Calculated properties

At the DFT-HSE06 level, the (010) orthorhombic HgZnTe2 surface [Pna2_1, no. 33] (8.9 Å film) shows an average nearest-neighbor distance ⟨d_NN⟩ of 2.654 Å, a vertical distance between the film's topmost and bottommost nuclei of 7.263 Å and a minimum interatomic distance of 2.586 Å.
According to DFT-r2SCAN, the (001) cubic PtBiSb surface [P2_13, no. 198] (6.6 Å film) has an average nearest-neighbor distance ⟨d_NN⟩ of 2.640 Å, a vertical distance between the film's topmost and bottommost nuclei of 4.741 Å and a minimum interatomic distance of 2.586 Å.
At the DFT-PBEsol level, the (001) surface of SnS [P4/nmm] (23.0 Å film) shows an average nearest-neighbor distance ⟨d_NN⟩ of 2.615 Å, a vertical distance between the film's topmost and bottommost nuclei of 20.59 Å and a minimum interatomic distance of 2.593 Å.
According to DFT-r2SCAN, the (100) surface of BaAuSn [Imm2] (9.9 Å film) has an average nearest-neighbor distance ⟨d_NN⟩ of 2.985 Å, a vertical distance between the film's topmost and bottommost nuclei of 7.815 Å and a minimum interatomic distance of 2.751 Å.